First-principles data

LAK run on BaPtBiO6 (P312) finished: density of states within about 0.4 eV of the Fermi level = 0.624 states/eV per atom
r2SCAN run on Ta2NbHfO8 (Pmmm) finished: density of states within about 0.4 eV of the Fermi level = 0.399 states/eV per atom
HSE06 run on ordered W0.8Mo0.2C (P-6m2), Ti-for-W substitution (site 1 of 2), 1 in 16 finished: density of states within about 0.4 eV of the Fermi level = 0.183 states/eV per atom
revTPSS run on NiAs-type AlP (P63/mmc), Hg substituting for Al, 1 in 18 finished: density of states within about 0.4 eV of the Fermi level = 0.235 states/eV per atom
HISS run on CsCl-type PdAl, Ga-for-Pd substitution, 1 in 16 finished: density of states within about 0.4 eV of the Fermi level = 0.236 states/eV per atom
PBEsol run on beta-cobalt, substitutional Si atom, 1 in 27 finished: density of states within about 0.4 eV of the Fermi level = 1.135 states/eV per atom, spin polarisation near the Fermi level = -56.65 %, largest spin moment on one atom = 1.661 μB
optB86b-vdW run on YFeGe2 (R-3m), neutral Y-site vacancy, 32-atom cell (remark: not the ground state) finished: density of states within about 0.4 eV of the Fermi level = 0.860 states/eV per atom, spin polarisation near the Fermi level = -39.31 %, largest spin moment on one atom = 1.902 μB
r2SCAN run on In4N3P (P3m1), neutral N-site vacancy (site 2 of 3), 32-atom cell finished: density of states within about 0.4 eV of the Fermi level = 0.130 states/eV per atom
r²SCAN+D3(BJ) run on ScZr5Zn4 (P4/mmm), Ga-for-Zn substitution (site 1 of 2), 1 in 16 finished: density of states within about 0.4 eV of the Fermi level = 0.716 states/eV per atom
r2SCAN run on Ta2Nb3C4 (C2/m) finished: density of states within about 0.4 eV of the Fermi level = 0.313 states/eV per atom
v2-sregTM run on ordered ScTe0.5S0.5 (P6_3/mmc), (11-20) face, 9.5 Å film finished: density of states within about 0.4 eV of the Fermi level = 0.617 states/eV per atom
PBEsol run on LaRhNiSnAs (P4/nmm) finished: density of states within about 0.4 eV of the Fermi level = 0.663 states/eV per atom
PBEsol run on Mn3Fe2Pd2Ni3 (P4mm), Zn-for-Mn substitution (site 2 of 3), 8.33% Zn finished: density of states within about 0.4 eV of the Fermi level = 0.810 states/eV per atom, spin polarisation near the Fermi level = -36.44 %, net spin moment of the cell = 73.04 μB, largest spin moment on one atom = 3.559 μB
r2SCAN run on Mg3Pd4Sb (C2/m) finished: density of states within about 0.4 eV of the Fermi level = 0.299 states/eV per atom
rVV10 run on HfNiAuAl (P-3m1), Ta-for-Hf substitution, 1 in 8 finished: density of states within about 0.4 eV of the Fermi level = 0.473 states/eV per atom
HSE06 run on Fe4Pt4Ni5 (P-1), Ga-for-Ni substitution (next to 4 Fe and 8 Ni), 1 in 10 finished: density of states within about 0.4 eV of the Fermi level = 0.336 states/eV per atom, spin polarisation near the Fermi level = -32.60 %, net spin moment of the cell = 35.74 μB, largest spin moment on one atom = 3.517 μB